Computed values

We ran r²SCAN on a free-standing 0.67 nm thick (100) film of NbP (I4_1md) (thickness: 4 atomic layers, top-side adsorbate: ordered O at 2.6 atoms/nm², temperature: 300 K, transport direction: [010], partitioning: atomic-sphere projection) (remark: magnetic here, unlike the bulk, perhaps spuriously; functionals differ widely on its moments) and found that its proportion of the total ballistic conductance G_bal in the oxygen adlayer is 1.0 %, its ballistic conductance projected onto layer 1 from the top (Nb + P), normalized to the total is 19.3 %, its ballistic conductance projected onto layer 2 from the top (Nb + P), normalized to the total is 19.9 %, its ballistic conductance projected onto layer 3 from the top (Nb + P), normalized to the total is 19.9 % and its ballistic conductance projected onto layer 4 from the top (Nb + P), normalized to the total is 39.9 %.
We ran GGA-PBEsol on a free-standing 1.74 nm diameter [110] nanowire of AlCo (Pm-3m) (84 atoms/cell, cell formula Al42Co42, 300 K, I ∥ wire axis, site-projected within atomic spheres) and found that its G_undercoordinated/G_total (ballistic) is 71.0 %.
When a free-standing 0.92 nm diameter [001] nanowire of HfSi2 (Cmcm) (15 atoms/cell, cell formula Hf5Si10, 300 K, I ∥ wire axis, site-projected within atomic spheres) is calculated with r²SCAN (remark: partly reconstructed from the ideal cut; magnetic here, unlike the bulk, perhaps spuriously; very sensitive to the Fermi level), the G_undercoordinated/G_total (ballistic) is 88.0 %.
We ran r²SCAN on a free-standing 3.11 nm thick (110) film of Al2Cu (I4/mcm) ([001] transport at 300 K, 29-atomic-layer slab with two Al-terminated surfaces, each cleaved 1.35 Å above the underlying Al layer, top side carrying an ordered N adlayer of 4.9 × 10¹⁴ atoms/cm², from projections onto atom-centered spheres) and found that its proportion of the total ballistic conductance G_bal in the nitrogen adlayer is 2.1 %, its fraction of the ballistic conductance carried by layer 1 from the top (Al) is 2.3 %, its fraction of the ballistic conductance carried by layer 2 from the top (Al) is 0.7 %, its fraction of the ballistic conductance carried by layer 3 from the top (Cu) is 6.3 %, its fraction of the ballistic conductance carried by layer 4 from the top (Al) is 1.5 % and its fraction of the ballistic conductance carried by layer 5 from the top (Al) is 2.8 %.
When a free-standing 3.95 nm thick (111) film of Rh (Fm-3m) (18-layer slab at 300 K, current in the [10-1] direction, from site projections within atomic spheres) is calculated with r²SCAN (remark: magnetic here, unlike the bulk, perhaps spuriously; functionals differ widely on its moments), the layer-resolved ballistic conductance fraction (layer 7 from the top) is 5.4 %, the layer-resolved ballistic conductance fraction (layer 8 from the top) is 5.4 % and the layer-resolved ballistic conductance fraction (layer 9 from the top) is 5.5 %.
We ran r²SCAN on a free-standing 1.17 nm thick (10-10) film of Al3Pd2 (P-3m1) (10 atomic layers thick, Al-terminated top and bottom, current in the [1-210] direction at 300 K, site-projected within atomic spheres) and found that its fraction of the ballistic conductance carried by layer 1 from the top (Al) is 2.6 %, its ballistic conductance projected onto layer 2 from the top (Al + Pd), normalized to the total is 13.0 %, its ballistic conductance projected onto layer 3 from the top (Al + Pd), normalized to the total is 15.0 %, its fraction of the ballistic conductance carried by layer 4 from the top (Al) is 1.9 % and its ballistic conductance projected onto layer 5 from the top (Al + Pd), normalized to the total is 17.4 %.
We ran r²SCAN on a free-standing 1.32 nm thick (110) film of Al3Os2 (I4/mmm) (6-layer slab at 300 K, current in the [1-10] direction, from site projections within atomic spheres) and found that its ballistic conductance projected onto layer 1 from the top (Al + Os), normalized to the total is 27.7 %, its ballistic conductance projected onto layer 2 from the top (Al + Os), normalized to the total is 12.2 % and its ballistic conductance projected onto layer 3 from the top (Al + Os), normalized to the total is 10.1 %.
When a free-standing 2.95 nm thick (001) film of NbAs (I41md) (20 atomic layers, unlike faces with the top one Nb-terminated, with 8.3 H atoms/nm² adsorbed in an ordered layer on the top face, 300 K, current along the less conductive in-plane <100> axis, by projection on atomic spheres) is calculated with r²SCAN (remark: magnetic here, unlike the bulk, perhaps spuriously; its moments are unsure; functionals differ widely on its moments; not relaxed again in its lowest spin state; another spin state competes), the fraction of the ballistic conductance carried by layer 6 from the top (As) is 0.9 %, the fraction of the ballistic conductance carried by layer 7 from the top (Nb) is 5.5 %, the fraction of the ballistic conductance carried by layer 8 from the top (As) is 0.6 %, the fraction of the ballistic conductance carried by layer 9 from the top (Nb) is 3.7 %, the fraction of the ballistic conductance carried by layer 10 from the top (As) is 0.7 % and the fraction of the ballistic conductance carried by layer 11 from the top (Nb) is 4.7 %.
We ran r²SCAN on a free-standing 2.23 nm thick (0001) film of Re (P6_3/mmc) (10-layer slab at 300 K, current in the [11-20] direction, from site projections within atomic spheres) and found that its layer-resolved ballistic conductance fraction (layer 1 from the top) is 11.9 %, its layer-resolved ballistic conductance fraction (layer 2 from the top) is 8.2 %, its layer-resolved ballistic conductance fraction (layer 3 from the top) is 10.0 %, its layer-resolved ballistic conductance fraction (layer 4 from the top) is 9.8 % and its layer-resolved ballistic conductance fraction (layer 5 from the top) is 10.1 %.
When a free-standing 2.45 nm thick (0001) film of NTa2 (P-3m1) (conduction along [11-20] at 300 K, partitioned by atomic-sphere projection weights, slab of 15 atomic layers cleaved to leave Ta 1.26 Å above the underlying N plane on each face) is calculated with r²SCAN, the fraction of the ballistic conductance carried by layer 7 from the top (Ta) is 9.3 % and the fraction of the ballistic conductance carried by layer 8 from the top (N) is 1.3 %.
When a free-standing 1.6 nm thick (110) film of SiTa2 (I4/mcm) (conduction along [1-1-1] at 300 K, partitioned by atomic-sphere projection weights, slab of 15 atomic layers cleaved to leave Ta 0.75 Å above the underlying Si plane on each face) is calculated with r²SCAN, the fraction of the ballistic conductance carried by layer 7 from the top (Ta) is 7.0 %, the fraction of the ballistic conductance carried by layer 8 from the top (Ta) is 13.3 %, the fraction of the ballistic conductance carried by layer 9 from the top (Ta) is 7.0 %, the fraction of the ballistic conductance carried by layer 10 from the top (Si) is 0.8 %, the fraction of the ballistic conductance carried by layer 11 from the top (Ta) is 5.9 % and the fraction of the ballistic conductance carried by layer 12 from the top (Ta) is 11.9 %.
We ran r²SCAN on a free-standing 2.05 nm diameter [100] nanowire of PTa (I4_1md) (70 atoms/cell, cell formula Ta35P35, 300 K, I ∥ wire axis, site-projected within atomic spheres) (remark: partly reconstructed from the ideal cut; magnetic here, unlike the bulk, perhaps spuriously; another spin state competes; the k-mesh may miscount a channel) and found that its G_undercoordinated/G_total (ballistic) is 59.0 %.
When a free-standing 1.57 nm diameter [100] nanowire of Si2Ti (Fddd) (a < b < c setting, 66 atoms per repeat unit (Ti22Si44), T = 300 K, transport along the wire axis, projected onto atomic spheres) is calculated with r²SCAN (remark: partly reconstructed from the ideal cut), the G_undercoordinated/G_total (ballistic) is 63.0 %.
We ran r²SCAN on a free-standing 2.91 nm thick (110) film of OsSi (Pm-3m) (14-layer slab at 300 K, current in the [001] direction, from site projections within atomic spheres) and found that its ballistic conductance projected onto layer 7 from the top (Os + Si), normalized to the total is 5.2 %.
We ran r²SCAN on a free-standing 0.98 nm diameter [001] nanowire of AlCu3 (Pmmn) (a shorter than b, 28-atom periodic unit of composition Al7Cu21, 300 K, transport along the wire, atom-sphere projection) and found that its G_undercoordinated/G_total (ballistic) is 75.0 %.
When a free-standing 1.28 nm thick (100) film of NiSi (Pnma) (20-atomic-layer slab, Si-terminated on both sides, unrelaxed spacing of 0.87 Å to the subsurface Ni layer, ordered Cl adlayer (5.4 atoms/nm²) on the top surface, T = 300 K, transport along [010], projected onto atomic spheres) is calculated with r²SCAN, the fraction of the ballistic conductance carried by layer 18 from the top (Ni) is 8.9 %, the fraction of the ballistic conductance carried by layer 19 from the top (Ni) is 11.4 % and the fraction of the ballistic conductance carried by layer 20 from the top (Si) is 3.0 %.
When a free-standing 0.87 nm thick (0001) film of Si2Ta (P6_222) (4-layer slab at 300 K, current in the [11-20] direction, from site projections within atomic spheres) is calculated with r²SCAN, the ballistic conductance projected onto layer 1 from the top (Ta + Si), normalized to the total is 35.1 %, the ballistic conductance projected onto layer 2 from the top (Ta + Si), normalized to the total is 16.3 %, the ballistic conductance projected onto layer 3 from the top (Ta + Si), normalized to the total is 14.5 % and the ballistic conductance projected onto layer 4 from the top (Ta + Si), normalized to the total is 34.1 %.
We ran r²SCAN on a free-standing 3.07 nm thick (100) film of CoSi (P2_13) (56-atomic-layer slab, both surfaces Co/Si-terminated and cut 1.32 Å above the next Co/Si layer, T = 300 K, transport along the lower-conductance in-plane <100> direction, projected onto atomic spheres) (remark: magnetic here, unlike the bulk, perhaps spuriously; functionals differ widely on its moments) and found that its fraction of the ballistic conductance carried by layer 31 from the top (Co) is 1.7 %, its fraction of the ballistic conductance carried by layer 32 from the top (Si) is 0.1 %, its fraction of the ballistic conductance carried by layer 33 from the top (Si) is 0.1 %, its fraction of the ballistic conductance carried by layer 34 from the top (Co) is 1.7 %, its fraction of the ballistic conductance carried by layer 35 from the top (Co) is 1.8 % and its fraction of the ballistic conductance carried by layer 36 from the top (Si) is 0.1 %.
We ran r²SCAN on a free-standing 1.12 nm thick (101) film of Mo2N (I4_1/amd) (18 atomic planes, top and bottom Mo-terminated, each 0.94 Å from the next Mo/N plane as cut, 300 K, [010] transport direction, from projections on atom-centered spheres) and found that its fraction of the ballistic conductance carried by layer 7 from the top (Mo) is 9.2 %, its fraction of the ballistic conductance carried by layer 8 from the top (Mo) is 6.6 % and its fraction of the ballistic conductance carried by layer 9 from the top (N) is 1.0 %.
We ran r²SCAN on a free-standing 0.63 nm thick (01-12) film of Pt2Al3 (P-3m1) (9 atomic layers, 300 K, current along [2-1-10], by projection on atomic spheres) and found that its fraction of the ballistic conductance carried by layer 1 from the top (Al) is 2.6 %, its ballistic conductance projected onto layer 2 from the top (Al + Pt), normalized to the total is 29.6 %, its fraction of the ballistic conductance carried by layer 3 from the top (Al) is 3.2 %, its fraction of the ballistic conductance carried by layer 4 from the top (Al) is 1.8 % and its ballistic conductance projected onto layer 5 from the top (Al + Pt), normalized to the total is 25.5 %.
We ran r²SCAN on a free-standing 0.73 nm thick (001) film of ZrSi2 (Cmcm) (4 atomic layers, 300 K, current along [100], by projection on atomic spheres) and found that its ballistic conductance projected onto layer 1 from the top (Zr + Si), normalized to the total is 27.7 % and its ballistic conductance projected onto layer 2 from the top (Zr + Si), normalized to the total is 22.3 %.